DFT results

hexagonal GaNbC2 (space group P6_3mc)
functional: PET-OMAD-S (machine-learned potential)
formation energy: 0.34 eV/atom

monoclinic CdCo2O3 (space group Cm)
functional: CHGNet 0.3.0 (machine-learned potential)
volume: 13.7 Å³/atom

Si2GeSn (space group P3m1), at 4 GPa
functional: DFT (r2SCAN)
remark: without LO-TO splitting
highest zone-center phonon: 484 cm-1

rhombohedral Y2Sc2InN5 (space group R3m)
functional: LAK
electron effective mass: 0.41 m_e

WMoS4 (space group P-6m2)
functional: r2SCAN+rVV10
remark: without LO-TO splitting
highest zone-center phonon: 472 cm-1

MoSSe, 2D slab
functional: GFN1-xTB (tight binding)
calculated band gap: 1.23 eV

In5GaS6, 2D slab
functional: HSE06@PBE
calculated smallest direct gap: 2.939 eV

orthorhombic YScIn2N4 (space group Pmm2), +0.8% uniaxial strain along [100]
functional: DFT-PBE
remark: doubtful
hole mass (harmonic mean over directions): 0.708 m_e